We ran r2SCAN on HSE06 geometries on an Al–In defect pair (Al_Sn–In_Sn) in rutile tin dioxide (P42/mnm) (charge -1, spin 1/2, about Cs symmetry, nucleus: Sn with 6 O at 2.01 to 2.18 Å, 2.18 Å from the atom with the most spin) and found that its net spin on the atom (in its Voronoi cell) is -0.007 electrons.
We ran ωB97M-V//ωB97X-D3(BJ) on the product complex for the gas-phase protonolysis reaction PtF6 + CH3CH2OH → Pt(CH3CH2O)F5 + HF (S = 1) (remark: not checked against measurements; strong spin-orbit coupling is left out) and found that its enthalpy at 298 K relative to the separated reactants is -202.2 kJ/mol.
We ran PBEsol ΔSCF on HSE06 geometries on a Si atom (bonded to 4 N at 1.70 to 1.75 Å; 2.8 Å from the defect's centre; 6.2 Å into the amorphous Si3N4 from the other interface) at interstitial Si (charge +2; 6.8 Å into the amorphous Si3N4 from the interface) in a stack of SiO2-covered Si3N4 (remark: atoms' shifts narrowly missed their lab check; one small model of the interface; includes a wider rearrangement of the stack; a bond of the stack has broken; the frozen core made Si's shifts 12% too large in test molecules; not converged with the cell's size) and found that its core-level Si 2p binding-energy shift (relative to the mean line inside the amorphous Si3N4 without the defect) is 0.30 eV and its initial-state part of the Si 2p shift (relative to the mean line inside the amorphous Si3N4 without the defect) is 0.29 eV.
When the gas-phase adduct of RhF6 with CH3SH preceding protonolysis to Rh(CH3S)F5 and HF (spin quartet) is calculated with ωB97X-D3(BJ), the entropy at 298 K and 1 bar relative to the separated reactants is -127.2 J/(mol K), the F-S distance (additional bond between the two reactants) is 2.34 Å, the F-S Mayer bond order (additional bond between the two reactants) is 0.20, the total Hirshfeld charge on the first reactant's atoms is -0.55 e and the net spin population on the first reactant's atoms is 2.14.